Computed values

* zinc-blende SiGe [F-43m], vacancy of Ge next to interstitial O, an ordered alloy, charge 0, C2v symmetry: RPBE at r²SCAN's lattice average O–Si bond length (2 bonds of the defect O, 64-site supercell, single k-point) 1.708 angstrom